{"formula": "ZrW2TiSi4", "sg": "Pmm2", "xc": "SevenNet-0 (machine-learned potential)", "ΔE_f [eV per atom]": -0.4}
{"formula": "Ba1 Hf1 Nb1 O6 Sr1", "sg": "P4_2/mmc", "xc": "AM05", "remark": "doubtful: it includes the strain energy of another functional's geometry", "ΔE_f [eV per atom]": -3.2}
{"formula": "Hf1 O5 Y2", "sg": "Cmcm", "xc": "MACE-MPA-0 (machine-learned potential)", "ΔE_f [eV per atom]": -3.7}
{"formula": "Bi1 Ge1 Sb1 Se4", "sg": "I-4m2", "xc": "rev-vdW-DF2", "ΔE_f [eV per atom]": -0.2}